Computed values

According to r2SCAN, Pt3Y2Ge5 (space group Cmc21, #36) has a bulk modulus of 123 GPa.

According to r2SCAN, Nb2CaN3 (10-10) (space group P63/mcm, #193) has a work function of 2.8 eV.

In experiments on InPO4 (Cmcm), the band gap is 4.5 eV (orthorhombic). According to HSE06, CrVO4-type indium orthophosphate has a computed band gap of 4.5 eV.

At the r2SCAN level, RhGeS (space group P21/c, #14) shows a magnetic moment of 0.0 μB per atom.